Calculated properties

crystal	symmetry	case	theory	remark	result
substrate-free ZrO2 film with a thickness of 8 cation layers, cut parallel to the (101) plane of the polar Pca21 crystal	-	polar axis: c, cell area: 37 Å², positive face: N replaces O, negative face: H⁺ added, 1 of each per cell	r2SCAN+rVV10	not checked against measurements	fraction of the bulk polar displacement present at the slab centre, along the bulk polar direction 96 %; magnitude of the in-plane cation–anion polar displacement at the film center 0.188 Å; relative cation–anion displacement at the centre of the film (positive for cations shifted towards the positive surface) 0.207 Å
pristine rutile TiO2(110) after adsorption of 2.6 HBr/nm²	-	removal of one surface atom as H2O(g), 1.15 nm² supercell	rev-vdW-DF2//r2SCAN+rVV10	not checked against measurements; an upper bound; sensitive to the slab's thickness	removal energy of the most easily removed site found, with surface species providing any ligands 1.95 eV
clean AlN(10-10)	-	band of the rock of NH2 bonded to Al and N (mixed with the twist of NH2 bonded to Al and N; one mode per cell) at the reacting site after the step N2H4(g) → N2H3* + H* (at two bonded surface atoms (bare Al and bare N)), 1.2 nm² cell	rev-vdW-DF2	the product may have lower forms	harmonic normal-mode frequency 735 cm⁻¹
pristine tungsten (110) substrate	-	C atom (bonded to H and 2 N, and to W of the surface) of intact adsorbed imidazole, surface concentration Γ = 0.88 nm⁻²	PBEsol ΔSCF on r2SCAN+rVV10 geometries	not checked against measurements	core-level C 1s binding-energy shift (relative to C bonded to H and 2 N in gaseous imidazole, after adding the adsorbate-free surface's work function) -1.66 eV
[110] asymmetric tilt GB, 12.7°, (-6 6 7)/(-7 7 5), in fcc Cu	-	-	r2SCAN + Landauer transport	this method missed its lab check; a lower structure may exist; may depend on the cell's size; may not be converged	RA product 0.135 fΩ m²; 1 − T̄ for electrons incident from the (-6 6 7) grain (T̄ = mean transmission probability) 12.9 %; 1 − T̄ for electrons incident from the (-7 7 5) grain (T̄ = mean transmission probability) 13.3 %; Landauer conductance per unit area 0.9693 ×10¹⁵ S/m²
amorphous SiO2 with 4.1 OH/nm²	-	reaction O-[C3H9Si]* + MoO2Cl2 → O-MoO2Cl* + [C3H9Si]Cl at a full inhibitor layer of (diethylamino)trimethylsilane (bound by SiMe3(NEt2) + H* → SiC3H9* + C4H11N; 2.8 per nm²), less one molecule per cell,, A = 1.45 nm², P = 10 Pa	transition-state theory on r2SCAN+rVV10	not checked against measurements; one patch of a glass that a learned potential made; the slab has a lower form; with estimated vibrations	log10(ν / s⁻¹) of the reaction out of the adsorbed state at 400 °C 13.2; decadic logarithm of the rate coefficient in s⁻¹ for reaction out of the adsorbed state at 400 °C 1.7
Al vacancy on Al-terminated D513 Ni2Al3(10-11)	-	bulk-terminated, minimum-surface-energy termination	RPBE	the same calculation in r2SCAN missed its lab check on pure metals' adatoms	activation energy for migration along [010] 0.27 eV; Q∥ (E_f + Em) for diffusion parallel to [010], stoichiometric crystal at 300 °C 0.69 eV; energy barrier to migration at right angles to [010] 0.94 eV; activation energy Q for diffusion transverse to [010], formation plus migration, at exact stoichiometry and 300 °C 1.36 eV
Si2ON2	Cmc21	interstitial Mo	HSE	a lower state may be missing; less sure for a partly filled d or f shell; the host's gap may be too narrow; this method missed its lab check	(3+/2+) level relative to the valence band maximum 0.79 eV; (3+/2+) level's depth below the conduction band minimum 5.81 eV; (2+/1+) level relative to the valence band maximum 2.66 eV; (2+/1+) level's depth below the conduction band minimum 3.94 eV; (1-/3-) level relative to the valence band maximum 5.55 eV; (1-/3-) level's depth below the conduction band minimum 1.05 eV
glassy InGaZnO4	-	O atom (bonded to 2 In, 1 Ga and 1 Zn; 3.34 Å from the defect) at interstitial H (charge -1; as H on metal; nearest metals Ga at 1.6 Å, Zn at 1.7 Å, In at 2.9 Å, Zn at 3.0 Å and Zn at 3.5 Å)	HSE06 on r2SCAN geometries	such values missed their lab check; a learned potential made the glass; usually not the lowest form at this charge; includes a lasting rearrangement of the glass	NQCC C_Q for ¹⁷O 1.57 MHz
W(NtBu)2(NMe2)2 adsorbed on Si(110), with one H on each top Si atom	-	adsorbed without dissociation, 0.60/nm²	r2SCAN+rVV10	-	surface deformation energy 0.01 eV; energy cost of distorting the adsorbate from its free geometry to its adsorbed geometry 0.04 eV; ΔE_int of the deformed adsorbate and slab -0.68 eV; non-local dispersion part of the adsorption energy -0.54 eV
wurtzite AlN with Sc on 8.33% of the cation sites	-	(0001) film at +3% biaxial strain, one quasi-random Al44Sc4N48 cell, single domain	r²SCAN	not checked against measurements	elastic constant C11 329 GPa; elastic constant C12 104 GPa; elastic constant C13 111 GPa; elastic constant C33 247 GPa; elastic constant C44 129 GPa
gas-phase dissociative electron attachment e⁻ + SiCl3(NEtMe) → SiCl2(NEtMe) + Cl⁻	-	-	B2GP-PLYP-D3(BJ)//ωB97X-D3(BJ)	not checked against measurements	thermodynamic threshold (T = 0 K) 1.16 eV
[Ga(H2O)6]³⁺ + CH3O3S⁻ ⇌ [Ga(CH3O3S)(H2O)5]²⁺ + H2O in water	-	ligand, in any protonation state: methanesulfonate	ωB97M-V/SMD//B3LYP-D4 with 12 explicit outer waters plus a DLPNO-CCSD(T) correction found without them	the same calculation in ωB97M-V/SMD missed its lab check; the method's mean absolute error on like measurements is 2.3 log units	log₁₀ K_bind (25 °C) 2.0
gaseous HfCl2(OH)2	-	name: dichlorodihydroxohafnium	PBE0-D3(BJ)//ωB97X-D3(BJ)	not checked against measurements	ionization energy without geometry relaxation 10.94 eV; adiabatic ionization energy (AIE) 10.50 eV; EA_ad 0.22 eV; vertical photodetachment energy of the anion 2.13 eV
Si0.5Ge0.5(100)-(2×1), with one H on each dimer atom	-	reaction Si-H* + GeH4 → Si-GeH3* + H2, 1.22 nm² cell	ωB97M-V//r2SCAN+rVV10	r2SCAN+rVV10 missed its lab check on barriers; one random arrangement of the alloy; other bonds change too	surface reaction barrier starting from the adsorbed state 2.68 eV; saddle-point energy relative to the isolated reactants 2.40 eV
amorphous Al2O3 on amorphous InGaZn4O7	-	Al atom (bonded to 6 O at 1.77 to 2.09 Å; 5.2 Å into the amorphous Al2O3 from the interface) in a stack	HSE06 ΔSCF	atoms' shifts narrowly missed their lab check; one small model of the interface; the frozen core made Al's shifts 12% off in test molecules	Al 2p core-level shift with respect to the mean binding energy in the a-Al2O3 interior -0.18 eV